First-principles data

compound	system	method	remark	result
indium gallium oxide (amorphous, 3 In per 1 Ga)	Ga atom (bonded to 5 O; 2.43 Å from the defect) at an O vacancy (charge 0; the missing O was bonded to 3 In and 1 Ga; nearest metals In at 1.7 Å, In at 2.0 Å, Ga at 2.4 Å, In at 2.7 Å and In at 3.6 Å)	HSE06 on r²SCAN geometries	such values missed their lab check; a learned potential made the glass	C_Q(⁷¹Ga) 39.7 MHz
m-zirconia	complex formed by Zr-site Al and Zr-site Ga, charge -2	DFT-r2SCAN	-	QTAIM charge of a single Zr atom 3.0 Å away from the defect centre 2.66 e; QTAIM charge of a single O atom 3.0 Å away from the defect centre -1.42 e; QTAIM charge of a single O atom 3.4 Å away from the defect centre -1.30 e; mean Bader charge per atom for 2 O atoms lying 3.8 Å from the defect center -1.42 e; QTAIM charge of a single O atom 3.9 Å away from the defect centre -1.31 e; QTAIM charge of a single Zr atom 3.9 Å away from the defect centre 2.65 e